First-principles data

Compound & Symmetry & Functional & Electronic mean free path ℓ at T = 300 K calculated with r²SCAN [nm] \\
\hline
orthorhombic YThB₄C₂ & Pmm2 & phonons alone in r2SCAN, at 300 K & 8.6 \\
tetragonal PrPd₂Ag₇ & P4/mmm & phonons alone in r2SCAN, at 300 K & 22.5 \\